First-principles data

With PBE+D3(BJ), we obtain for BiSbTe3 (Cm) a formation energy of -0.18 eV/atom.